Simulation summary

Formula  Case  Theory  Remark  Result
substitutionally Ce-doped MgZnO₂ (Pmc21, 6.25% of Mg sites, 1.3×10²¹ cm⁻³)  ordered alloy, periodic dopants in charge state q = 0, undoped lattice parameters from r2SCAN  DFT (r2SCAN)  not checked against measurements; dopant states pin the Fermi level, so the carrier count is an estimate  SOC correction to E_F − E_C in a rigid-band model of the pristine host at equal electron density 0.000 eV
α-Ga₂O₃ (R-3c) doped with Sn on 6.25% of the Ga sites (2.6×10²¹ cm⁻³)  neutral dopants in a periodic supercell, undoped r2SCAN lattice parameters  DFT (r2SCAN)  not checked against measurements  SOC correction to E_F − E_C in a rigid-band model of the pristine host at equal electron density 0.000 eV
P63mc phase of InN incorporating 2.0×10²¹ Te atoms per cm³ in place of 6.25% of its N atoms  neutral dopants in a periodic supercell, undoped r2SCAN lattice parameters  DFT (r2SCAN)  not checked against measurements  SOC correction to E_F − E_C in a rigid-band model of the pristine host at equal electron density -0.002 eV
BAs (F-43m) with Si on 6.25% of the B sites (2.3×10²¹ cm⁻³)  periodic array of neutral dopants, at the undoped r2SCAN lattice  DFT (r2SCAN)  not checked against measurements  SOC correction to E_F − E_C in a rigid-band model of the pristine host at equal electron density 0.000 eV
Tl-substituted Si₃Ge (P-4m2, 1.04% of Si atoms replaced, dopant density 3.8×10²⁰ cm⁻³)  ordered alloy host, neutral dopants in a periodic supercell, site with 2 Si and 2 Ge neighbors, lattice fixed at undoped r2SCAN values, C_2v site  DFT (r2SCAN)  not checked against measurements; another form is close in energy, and other methods may prefer it  Δ(E_V − E_F) due to SOC for the undoped host with rigid bands at the same hole concentration p 0.036 eV
MgZnO2 (Pmc21) with Zr on 3.12% of the Mg sites (6.6×10²⁰ cm⁻³)  ordered alloy, periodic array of neutral dopants, at the undoped r2SCAN lattice  DFT (r2SCAN)  not checked against measurements  SOC correction to E_F − E_C in a rigid-band model of the pristine host at equal electron density 0.000 eV
α-Ga₂O₃ (R-3c) doped with H on 2.08% of the O sites (1.3×10²¹ cm⁻³)  neutral dopants in a periodic supercell, undoped r2SCAN lattice parameters  DFT (r2SCAN)  not checked against measurements  SOC correction to E_F − E_C in a rigid-band model of the pristine host at equal electron density 0.000 eV
ZnSe (F-43m) with P on 6.25% of the Se sites (1.4×10²¹ cm⁻³)  periodic array of neutral dopants, at the undoped r2SCAN lattice  DFT (r2SCAN)  not checked against measurements  Δ(E_V − E_F) due to SOC for the undoped host with rigid bands at the same hole concentration p 0.102 eV